PBEsol run on PtSiCSn in Pmm2, no. 25 finished: density of states within about 0.2 eV of the Fermi energy = 0.323 states/eV per atom
rVV10 run on face-centered cubic Ar, external pressure of 2 GPa (remark: doubtful) finished: directional harmonic mean hole mass ⟨1/mh*⟩⁻¹ = 1.672 m0
r2SCAN run on SrSnSe2 in Cm finished: calculated VBM–CBM gap = 0.7 eV
r2SCAN run on YCuAlGa in Cmc21, no. 36 finished: formation enthalpy = -0.5 eV/atom
r2SCAN+D3(BJ) run on C12H12N2Te2 in P-1, no. 2 finished: unit-cell parameter a = 6.705 Å, b-axis length = 7.490 Å, unit cell dimension c = 7.687 Å, mass density = 2.311 g/cm³, average nearest-neighbor distance = 1.218 Å, minimum first-shell distance around H = 1.081 Å
PET-OMat-S (machine-learned potential) run on NbV2CrN4 in Cmmm, no. 65 finished: lowest q = 0 optical phonon frequency ν_opt (minus sign if imaginary) = -214.4 cm⁻¹
PBEsol run on TiIrO3 in R-3m, no. 166 (remark: doubtful) finished: density of states within about 0.2 eV of the Fermi energy = 0.778 states/eV per atom, maximum local spin moment = 0.880 Bohr magnetons
PBEsol run on YIrP in P-6m2, no. 187 (remark: without LO-TO splitting) finished: maximum zone-center phonon frequency (no LO-TO splitting) = 367 cm⁻¹
vdW-DF-cx run on Ti2CSn MAX phase in P63/mmc finished: volume per atom = 15 Å3/atom
HSE12s run on Co5Cu7 in Cmmm, no. 65 finished: net spin moment = 0.9 μB per atom
LDA run on ordered AlTe0.5Se0.5 in P63mc, no. 186 finished: volume per atom = 27 Å3/atom
EAM (force field) run on CoPt2Pd in P4/mmm (remark: without LO-TO splitting) finished: maximum zone-center phonon frequency (no LO-TO splitting) = 242 cm⁻¹
LDA+U run on NbOBr3 in Aem2, no. 39 (remark: doubtful) finished: conduction-band effective mass = 2.38 m0
WC run on Zr2TiCo2Si3 in Cmc21 finished: density of states within about 0.4 eV of the Fermi energy = 0.787 states/eV per atom
revTPSS run on Pb4SnSe2Te3 in R3m finished: conduction-band effective mass = 0.13 m0
PBEsol run on SrLaCu2Ge12 in I4/mmm, no. 139, +0.5% equibiaxial strain in (100) finished: volume per atom = 20 Å3/atom